- bare monoclinic ZrO2(-111), surface Zr atom (bonded to 6 O, and to Cl of the adsorbate; 1.1 Å below the adsorbate-free surface's top heavy atom; one of 2 alike) beside intact adsorbed AlCl3, coverage 0.75 per nm²: r²SCAN ΔSCF on r²SCAN+rVV10 geometries (remark: its lab check passed, but had no case like this; at best metastable, as a reacted form is lower; less sure for a transition metal in a compound) Zr 3d5/2 core-level shift with respect to the substrate line 0.15 eV, Zr 3d5/2 CLS in the initial-state approximation, relative to the substrate peak 0.12 eV, final-state relaxation term in BE(Zr 3d5/2) − BE(substrate Zr 3d5/2) 0.03 eV